optB86b-vdW run on B2 IrAl (Pm-3m), -1.5% biaxial strain in the (001) plane, other dimensions held finished: ρλ along the c-axis = 18.95 10⁻¹⁶ Ω m², elastic strain energy = 11.10 meV atom⁻¹, average in-plane stress (σ_xx + σ_yy)/2 (tensile > 0) = -8.644 GPa